DFT results

| Formula | Case | Functional | Remark | Result |
|---|---|---|---|---|
| gas-phase formation of SiCl(CH3)2(NHNH2) and CH4 from SiCl(CH3)3 and N2H4 by protonolysis | - | CCSD(T)//ωB97X-D3(BJ) | the same calculation in ωB97M-V missed its lab check on activation energies | enthalpy of the singlet transition state relative to the separated reactants at 298 K 220.1 kJ/mol |
| gas-phase reaction Sr(OiPr)2 → SrH(OiPr) + Me2CO | - | r2SCAN-D4//ωB97M-V | not checked against measurements; the saddle lies below the separated products | single-step enthalpy barrier at 298 K 119.6 kJ/mol |
| gas-phase reaction ZnBr2 + HF → ZnFBr + HBr | - | PBE0-D3(BJ) | not checked against measurements; the saddle lies below the separated products; the barrier from the reactants' complex may be much higher | Δ‡H (one step, 298 K, from separated reactants) 48.1 kJ/mol; activation entropy at 298 K and 1 bar for a single step, relative to separated reactants -114 J/(mol K) |
| the gas-phase reaction Ti(iBu)Cl3 → TiHCl3 + Me2C=CH2 | - | PBE0-D3(BJ) | not checked against measurements; the saddle lies below the separated products | single-step enthalpy barrier at 298 K 113.0 kJ/mol; ΔS^‡ for one step at 298 K, 1 bar -10 J/(mol K) |
| reaction of SiH2Cl2 with SiH4 to form SiH3SiHCl2 and H2 in the gas phase | - | PBE0-D3(BJ)//ωB97X-D3(BJ) | not checked against measurements | enthalpy of the singlet transition state relative to the separated reactants at 298 K 246.1 kJ/mol |
| gas-phase reaction AsH2(vinyl) → AsH3 + C2H2 | - | ωB97M(2)//PBE0-D3(BJ) | not checked against measurements | single-step enthalpy barrier at 298 K 366.0 kJ/mol |
| protolysis reaction TiCl4(g) + CH3CH(CH3)OH(g) → Ti(CH3CH(CH3)O)Cl3(g) + HCl(g) | - | PBE0-D3(BJ)//ωB97X-D3(BJ) | the same calculation in ωB97M-V missed its lab check on activation energies | enthalpy of the singlet transition state relative to the separated reactants at 298 K 4.5 kJ/mol |
| gas-phase reaction Ge(nBu)Cl3 → GeHCl3 + C4H8 | C4H8: 1-butene | r2SCAN-D4//PBE0-D3(BJ) | not checked against measurements | single-step enthalpy barrier at 298 K 304.2 kJ/mol |
| gas-phase reaction Se(OEt)2 → SeH(OEt) + MeCHO | - | PBE0-D3(BJ) | not checked against measurements | single-step enthalpy barrier at 298 K 170.6 kJ/mol; ΔS^‡ for one step at 298 K, 1 bar -7 J/(mol K) |
| gas-phase reaction SnMe3(OEt) → SnMe3(OH) + C2H4 | - | r2SCAN-D4//PBE0-D3(BJ) | not checked against measurements | single-step enthalpy barrier at 298 K 240.6 kJ/mol |
| the gas-phase abstraction SiBr4 + SiH3 → SiBr3 + SiH3Br | - | PW6B95-D3(BJ)//ωB97X-D3(BJ) | the same calculation in ωB97M-V missed its lab check on activation energies | doublet TS enthalpy relative to isolated reactants (T = 298 K) 18.1 kJ/mol |
| the gas-phase reaction HfCpCl3 + SiF(OH)(OSiH3)2 → Hf(OSiF(OSiH3)2)CpCl2 + HCl | second reactant: a molecular model of a silanol beside a fluoride; surface modeled: silica | ωB97M-V//ωB97X-D3(BJ) | not checked against measurements; the saddle lies below the separated products | enthalpy of the singlet transition state relative to the separated reactants at 298 K -10.7 kJ/mol |
| SiH3N(CH3)2 + OH → SiH2N(CH3)2 + H2O (abstraction, gas phase) | - | PW6B95-D3(BJ)//ωB97X-D3(BJ) | the same calculation in ωB97M-V missed its lab check on activation energies | doublet TS enthalpy relative to isolated reactants (T = 298 K) -15.2 kJ/mol |
| gas-phase reaction Ir(EtCp)(chd) + H2 → IrH(chd) + EtCpH | chd: 1,3-cyclohexadiene | PBE0-D3(BJ) | not checked against measurements; the saddle lies below the separated products; oxidative addition wasn't searched | Δ‡H (one step, 298 K, from separated reactants) 148.2 kJ/mol; activation entropy at 298 K and 1 bar for a single step, relative to separated reactants -112 J/(mol K) |
| gas-phase formation of GaH(C2H5)2 and CH3CH2SiH2SiH3 from Ga(C2H5)3 and Si2H6 via ligand exchange | - | PBE0-D3(BJ)//ωB97X-D3(BJ) | not checked against measurements | enthalpy of the singlet transition state relative to the separated reactants at 298 K 86.7 kJ/mol |
| the gas-phase reaction CH2CHCHCCCH2 → CH2CHCCCCH + H2 | - | ωB97M(2)//PBE0-D3(BJ) | the same calculation in ωB97M-V missed its lab check on main-group barriers | single-step activation enthalpy at 298 K 341.6 kJ/mol |